r2SCAN ΔSCF on r2SCAN+rVV10 geometries gives a surface Mo atom (bonded to 10 Mo, and to C and Ga of the adsorbate; 0.1 Å above the adsorbate-free surface's top heavy atom; one of 3 alike) beside intact adsorbed GaMe3 on clean (110) surface of molybdenum (surface coverage 0.89 nm⁻²) (remark: its lab check passed, but had no case like this; at best metastable, as a reacted form is lower) a core-level Mo 3d5/2 binding energy (from the Fermi level, calibrated to one measured line) of 227.77 eV, a core-level Mo 3d5/2 binding-energy shift (relative to the substrate's own line) of -0.12 eV, an initial-state part of the Mo 3d5/2 shift (relative to the substrate's own line) of 0.02 eV and a final-state (screening) part of the Mo 3d5/2 shift (relative to the substrate's own line) of -0.14 eV.